DFT results

Compound	Symmetry	Case	Theory	Remark	Result
C3Mo2Nb2	C2/m	substitutional hafnium on the niobium site (HfNb), 1 in 8	DFT-PBEsol	-	near-Fermi-level density of states (DOS, window half-width ≈ 0.4 eV) 0.400 states/eV per atom
CoIrRh2Ti2	P2/c	-	HSEsol	-	near-Fermi-level density of states (DOS, window half-width ≈ 0.4 eV) 0.484 states/eV per atom
Al4CuRh3	Pmmm	substitutional nickel on the copper site (NiCu), 1 in 4	optB86b-vdW	-	near-Fermi-level density of states (DOS, window half-width ≈ 0.4 eV) 0.386 states/eV per atom
FeGe3Mn5	P63/mcm	-	SCAN+rVV10	-	near-Fermi-level density of states (DOS, window half-width ≈ 0.4 eV) 0.596 states/eV per atom; spin polarization near E_F -43.23 %; highest spin magnetic moment among all atomic sites 3.469 μ_B
Hf4N4Zr	I4/m	substitutional sodium on the hafnium site (NaHf), 1 in 16	DFT-PBEsol	-	near-Fermi-level density of states (DOS, window half-width ≈ 0.4 eV) 0.360 states/eV per atom
As2NRu2Sr2	C2/m	substitutional antimony on the arsenic site (SbAs), 1 in 8	hybrid DFT (HSE06)	-	near-Fermi-level density of states (DOS, window half-width ≈ 0.4 eV) 0.386 states/eV per atom
AuPd5Sr8	I-4	neutral gold self-interstitial (Au_i), 28-atom cell	DFT (r2SCAN)	-	near-Fermi-level density of states (DOS, window half-width ≈ 0.4 eV) 0.445 states/eV per atom
RhPt4	I4/m	-	DFT-PBEsol	-	near-Fermi-level density of states (DOS, window half-width ≈ 0.4 eV) 1.572 states/eV per atom
AsPd5Zr	P4/mmm	-	MGGAC	-	near-Fermi-level density of states (DOS, window half-width ≈ 0.4 eV) 0.363 states/eV per atom
Rh3W	P63/mmc	substitutional niobium on the rhodium site (NbRh), 1 in 18	DFT (r2SCAN)	-	near-Fermi-level density of states (DOS, window half-width ≈ 0.4 eV) 0.716 states/eV per atom
Ir3Sc4	R-3m	-	HSE03	-	near-Fermi-level density of states (DOS, window half-width ≈ 0.4 eV) 0.464 states/eV per atom
AgAl	P3m1	substitutional gold on the silver site (AuAg) (site 3 of 3), 16.7% Au	DFT-PBEsol	-	near-Fermi-level density of states (DOS, window half-width ≈ 0.4 eV) 0.332 states/eV per atom
ordered ScSe0.8S0.2	Immm	-	r2SCAN+SOC	-	near-Fermi-level density of states (DOS, window half-width ≈ 0.4 eV) 0.609 states/eV per atom
CoGaZr2	P21/m	substitutional niobium on the zirconium site (NbZr) (16-fold site), 1 in 16	DFT-PBEsol	-	near-Fermi-level density of states (DOS, window half-width ≈ 0.4 eV) 0.870 states/eV per atom
LaPt4CuAlGa	P2/m	-	OFR2	-	near-Fermi-level density of states (DOS, window half-width ≈ 0.4 eV) 0.417 states/eV per atom
Ag5Al3	Cm	neutral hydrogen interstitial (H_i), 32-atom cell	DFT-PBEsol	-	near-Fermi-level density of states (DOS, window half-width ≈ 0.4 eV) 0.243 states/eV per atom
Al3RhSc3Si2	P-62m	substitutional zinc on the aluminum site (ZnAl), 1 in 9	DFT (r2SCAN)	-	near-Fermi-level density of states (DOS, window half-width ≈ 0.4 eV) 0.302 states/eV per atom
PV3	Pm-3n	neutral vanadium vacancy (Vac_V), 32-atom cell	hybrid DFT (HSE06)	doubtful: the average over energy may be far from the value at the Fermi level itself, and can even change the other way	near-Fermi-level density of states (DOS, window half-width ≈ 0.4 eV) 0.413 states/eV per atom
Mn3Al10	P63/mmc	-	hybrid DFT (HSE06)	-	near-Fermi-level density of states (DOS, window half-width ≈ 0.4 eV) 0.348 states/eV per atom; spin polarization near E_F -1.17 %; highest spin magnetic moment among all atomic sites 3.462 μ_B
CHf4N7Zr4	Cm	neutral oxygen interstitial (O_i), 48-atom cell	DFT (r2SCAN)	-	near-Fermi-level density of states (DOS, window half-width ≈ 0.4 eV) 0.269 states/eV per atom
Fe9Nb2Zr	R-3m	neutral niobium vacancy (VNb), 36-atom cell	DFT-PBEsol	-	near-Fermi-level density of states (DOS, window half-width ≈ 0.4 eV) 1.162 states/eV per atom; spin polarization near E_F -8.63 %; net spin magnetisation per cell 33.73 μ_B; highest spin magnetic moment among all atomic sites 1.728 μ_B
Hf4Ti2Al3C3	C2/c	neutral Al vacancy (site 2 of 2), 24-atom cell	AM05	-	near-Fermi-level density of states (DOS, window half-width ≈ 0.4 eV) 0.486 states/eV per atom
PdRhSe3	R-3	substitutional niobium on the rhodium site (NbRh), 1 in 6	optB88-vdW	-	near-Fermi-level density of states (DOS, window half-width ≈ 0.4 eV) 0.576 states/eV per atom
BaIrSO	P21/m	-	DFT (LDA)	-	near-Fermi-level density of states (DOS, window half-width ≈ 0.4 eV) 0.382 states/eV per atom